We ran r2SCAN on Ni3PdZn4 in R-3m, No. 166 and found that its ⟨q_Bader⟩(Ni) is -0.20 e, its ⟨q_Bader⟩(Pd) is -0.59 e and its ⟨q_Bader⟩(Zn) is 0.30 e.
We ran r2SCAN on Na2MgPaS4 in P2/m and found that its ⟨q_Bader⟩(Na) is 0.86 e, its ⟨q_Bader⟩(Mg) is 1.71 e, its ⟨q_Bader⟩(Pa) is 2.19 e and its ⟨q_Bader⟩(S) is -1.41 e.
We ran r2SCAN on Mg2Ir3In in Cmmm, No. 65 and found that its ⟨q_Bader⟩(Mg) is 1.63 e, its ⟨q_Bader⟩(Ir) is -1.36 e and its ⟨q_Bader⟩(In) is 0.82 e.
When Hf2Ga5 in P4/mbm, No. 127 is calculated with r2SCAN, the ⟨q_Bader⟩(Hf) is 1.17 e and the ⟨q_Bader⟩(Ga) is -0.47 e.